DFT results

Compound & System & Method & Remark & Result \\
\hline
otherwise clean Si(001)-2×1, with its top layer of Ge & reaction SiHCl2* → SiHCl* + Cl* (decomposition of an adsorbed fragment; the group's Cl moves to a surface Ge atom that is three or more bonds from its site, and its Si atom bonds to a surface Ge atom that is two bonds from its site) at the two atoms of one dimer (Ge-SiHCl2 and Ge-H), 2.36 nm² cell & rev-vdW-DF2//r²SCAN+rVV10 & not checked against measurements & E_rxn to the product, at the best site located -0.01 eV \\
gas-phase reaction MoOCl4 + Si(OH)(OSiH3)3 → MoO(OH)Cl3 + SiCl(OSiH3)3 & second reactant: a molecular model of a lone silanol; surface modeled: silica & transition-state theory with Eckart tunneling on r²SCAN-D4//ωB97X-D3(BJ) & not checked against measurements & log₁₀ of the rate coefficient in cm³ molecule⁻¹ s⁻¹ at 100 °C in the high-pressure limit -25.9; log₁₀ of the rate coefficient in cm³ molecule⁻¹ s⁻¹ at 200 °C in the high-pressure limit -24.1; log₁₀ of the rate coefficient in cm³ molecule⁻¹ s⁻¹ at 300 °C in the high-pressure limit -22.9; log₁₀ of the rate coefficient in cm³ molecule⁻¹ s⁻¹ at 400 °C in the high-pressure limit -22.0 \\